Computed values

cubic spinel CuRh2O4, neutral vacancy on the rhodium sublattice, supercell of 28 atoms / r²SCAN / N(E) within ~0.4 eV of EF 0.654 states/eV per atom / spin polarisation near the Fermi level -30.72 % / total magnetization of the cell 4.99 Bohr magnetons / largest local magnetic moment (spin contribution) 0.428 Bohr magnetons
Mg2RhAl3 [P6_3/mmc], neutral vacancy on the magnesium sublattice, supercell of 36 atoms / MVS / N(E) within ~0.4 eV of EF 0.390 states/eV per atom
ScNbSi [P4/nmm], neutral Nb vacancy, 24-atom cell / rSCAN (remark: doubtful: the average over energy may be far from the value at the Fermi level itself, and can even change the other way) / N(E) within ~0.4 eV of EF 0.735 states/eV per atom
purple plague (AuAl2) [Fm-3m], manganese at the aluminum position, 1-in-16 replacement / GGA-PBEsol / N(E) within ~0.4 eV of EF 0.340 states/eV per atom / spin polarisation near the Fermi level -2.78 % / total magnetization of the cell 3.682 Bohr magnetons / largest local magnetic moment (spin contribution) 3.720 Bohr magnetons
VMoRu [P4/nmm], chromium at the vanadium position, 1-in-8 replacement / HSE03 / N(E) within ~0.4 eV of EF 0.583 states/eV per atom
Mo4Co3 [P6/mmm], vanadium at the molybdenum position (14-fold site), with 25% vanadium / r²SCAN (remark: doubtful) / N(E) within ~0.4 eV of EF 0.930 states/eV per atom
2H-NbS2 [P63/mmc], Ce substituting for Nb, 5.56% Ce / r2SCAN+D3(BJ) (remark: doubtful: the cells may differ in a second way, such as a distortion that only some of them made, so their differences needn't come from the stated change) / N(E) within ~0.4 eV of EF 0.611 states/eV per atom
Ti3Pt2Zn [Pmma], hafnium at the titanium position (next to 4 Pt, 4 Ti and 4 Zn), 1-in-12 replacement / HISS / N(E) within ~0.4 eV of EF 0.323 states/eV per atom / spin polarisation near the Fermi level 3.60 %
Ca2CoMoO6 [I4/m] / r²SCAN / N(E) within ~0.4 eV of EF 0.181 states/eV per atom / largest local magnetic moment (spin contribution) 2.673 Bohr magnetons
cadmium(II) oxide [Fm-3m] / GGA-PBEsol (remark: doubtful: the average over energy may be far from the value at the Fermi level itself, and can even change the other way) / N(E) within ~0.4 eV of EF 0.274 states/eV per atom
PtTe [R-3m], calcium at the platinum position, with 7.14% calcium / HISS / N(E) within ~0.4 eV of EF 0.402 states/eV per atom
SrCaAuAl [Amm2] / r²SCAN / N(E) within ~0.4 eV of EF 0.731 states/eV per atom
tantalum disilicide [P3_212], yttrium at the tantalum position, 1-in-9 replacement / HSE06 / N(E) within ~0.4 eV of EF 0.216 states/eV per atom
Ta4W5 [I4/mmm], V substituting for W (next to 8 W), 1 in 15 / r2SCAN+SOC / N(E) within ~0.4 eV of EF 0.736 states/eV per atom
Pt5S5Se3Te2 [P3m1], neutral antisite selenium on the tellurium sublattice (site 2 of 2), supercell of 45 atoms / HSE12s / N(E) within ~0.4 eV of EF 0.174 states/eV per atom
CeNi2P2 [I4/mmm], neutral antisite nickel on the phosphorus sublattice, supercell of 25 atoms / HSEsol (remark: doubtful: the average over energy may be far from the value at the Fermi level itself, and can even change the other way) / N(E) within ~0.4 eV of EF 0.403 states/eV per atom
Hf6HgBi2 [P-62m] / rMGGAC / N(E) within ~0.4 eV of EF 0.486 states/eV per atom
YHf5N6 [C2/m], neutral vacancy on the hafnium sublattice (site 2 of 3), supercell of 36 atoms / r2SCAN+D3(BJ) / N(E) within ~0.4 eV of EF 0.220 states/eV per atom
Y2IrRh [P4/mmm], platinum at the rhodium position, 1-in-8 replacement / r2SCAN+rVV10 / N(E) within ~0.4 eV of EF 0.401 states/eV per atom
Nb2CoAl3 [P6_3/mmc] / GGA-PBEsol / N(E) within ~0.4 eV of EF 0.671 states/eV per atom / polycrystalline shear modulus in the Voigt-Reuss-Hill approximation 111.3 GPa / isotropic Young's modulus in the Voigt–Reuss–Hill (VRH) scheme 274.3 GPa / elastic stiffness coefficient c11 313.3 GPa / elastic stiffness coefficient c12 80.34 GPa / elastic stiffness coefficient c13 110.6 GPa
HfZr2NbN4 [I-4m2], neutral Hf vacancy, 32-atom cell / GGA-PBEsol (remark: doubtful) / N(E) within ~0.4 eV of EF 0.333 states/eV per atom
Mn5Si3 [P6_3/mcm], iron at the manganese position (15-fold site), 1-in-20 replacement / HSEsol (remark: doubtful: the cell isn't fully relaxed) / N(E) within ~0.4 eV of EF 0.273 states/eV per atom
ZrTi7N8 [Cmmm], sulfur at the nitrogen position (site 1 of 3), 1-in-16 replacement / r²SCAN / N(E) within ~0.4 eV of EF 0.411 states/eV per atom
La2Au4Ga3Sb [P-4m2], neutral antisite gallium on the gold sublattice (site 2 of 3), supercell of 30 atoms / BEEF-vdW / N(E) within ~0.4 eV of EF 0.472 states/eV per atom